Simulation summary

We ran DFT-PBE on AuCuY₂ [Fm3̄m, no. 225] and found that its N(E) within ~0.4 eV of E_F is 0.700 states/eV per atom, its polarization-averaged intraband plasma energy is 4.244 eV, its ⟨ρλ⟩ (orientational average) is 15.19 10⁻¹⁶ Ω m² and its formation energy referenced to the Pm3̄m phases of YCu and YAu is -0.406 meV/atom. We ran DFT-PBE on a substitutional Al impurity at the Ni site (Al_Ni) (site 2 of 3) in Ni₃CoSi₄ [Pm, no. 6] (ε_biaxial = +2%, strain plane (100) in the ordered-cell basis, Al doping level 8.33%) and found that its N(E) within ~0.4 eV of E_F is 0.330 states/eV per atom. When neutral antisite Si on the Nb sublattice (Si_Nb) in NbSi₂C₃ [P3m1, no. 156] (supercell size: 24 atoms) is calculated with MS2, the N(E) within ~0.4 eV of E_F is 0.248 states/eV per atom. We ran DFT-PBEsol on a substitutional Zn impurity at the As site (Zn_As) in NiRhAs [P4/nmm, no. 129] (doped with 25% zinc) (remark: doubtful) and found that its N(E) within ~0.4 eV of E_F is 0.642 states/eV per atom.